Computed values

| Compound | Symmetry | System | Functional | Remark | Result |
|---|---|---|---|---|---|
| As5BiSe2Te7 | - | 2D slab, fixed BiSb5Se2Te7 cell | BLYP | - | electron effective mass 0.14 m₀ |
| hexagonal indium gallium aluminum selenide (In2GaAlSe6) | P-6m2 | - | revPBE+D3(BJ) | without LO-TO splitting | top zone-centre optical mode 363 cm-1 |
| Mo3S4Se2 | - | 2D slab, +0.5% in-plane biaxial strain | SevenNet-0 (machine-learned potential) | - | E_strain 0.707 meV atom⁻¹; avg. in-plane σ_2D (tension > 0) 0.743 N/m |
| tetragonal ordered Ge0.75Si0.25 | P-4m2 | - | DFT-PBEsol | - | unit-cell parameter a 3.965 angstrom; lattice parameter c 5.594 angstrom; mass density 4.645 g/cm³; average nearest-neighbor distance 2.417 angstrom |